Computed values

Q: What does LAK with a full core hole on r2SCAN geometries give for an O atom (neighbours Zn at 1.95 Å (which has 4 O), Zn at 2.04 Å (4 O), In at 2.05 Å (5 O), In at 2.14 Å (6 O)) in amorphous In-Ga-Zn oxide (In:Ga:Zn = 1:1:2) (defect-free, quenched sample 1, 1 eV broadening, energy scale calibrated to ZnO's measured peak) (remark: not checked against measurements; a learned potential made the glass)?
A: The O K-edge σ_abs at peak 1 of 3 is 0.96 Mb, the maximum cross-section σ_max of O K-edge absorption peak 2 of 3 is 0.81 Mb and the O K-edge NEXAFS cross section at the 3rd of 3 maxima is 0.39 Mb.